1. Pt-Cu-Au compound PtCu4Au2 in I4/mmm: r2SCAN mean Bader charge (Pt) -0.55 e, mean Bader charge (Cu) 0.33 e, mean Bader charge (Au) -0.39 e
2. rubidium plutonium bromide Rb3PuBr6 in P2_1/c: r²SCAN+U mean Bader charge (Rb) 0.86 e, mean Bader charge (Pu) 1.96 e, mean Bader charge (Br) -0.76 e